Calculated properties

1. barium holmium tantalate (Fm-3m): G0W0@r2SCAN, before the exciton (remark: 4f levels left out) calculated QP gap Eg (G₀W₀, no e–h interaction) 5.56 eV